Simulation summary

Compound, Symmetry, System, Functional, Remark, Initial-state W 4f binding-energy shift from the perfect crystal (one atom 0.9 Å from the defect's centre) [eV], "Initial-state Se 3d binding-energy shift from the perfect crystal (mean over 2 atoms 2.3 Å from the defect's centre, the lower in value of 2 sorts there) [eV]", "Initial-state Se 3d binding-energy shift from the perfect crystal (mean over 2 atoms 2.3 Å from the defect's centre, the higher in value of 2 sorts there) [eV]", "Initial-state Se 3d binding-energy shift from the perfect crystal (mean over 2 atoms 3.3 Å from the defect's centre, the lower in value of 2 sorts there) [eV]", "Initial-state Se 3d binding-energy shift from the perfect crystal (mean over 2 atoms 3.3 Å from the defect's centre, the higher in value of 2 sorts there) [eV]", Initial-state W 4f binding-energy shift from the perfect crystal (one atom 3.4 Å from the defect's centre) [eV]
2H-WSe2, P63/mmc, "Mo on W's site next to interstitial H, 2H polytype, at the measured lattice, charge +1", r2SCAN, "such values missed their lab check, which had only other elements", 0.70, 0.41, 0.50, 0.31, 0.49, 0.69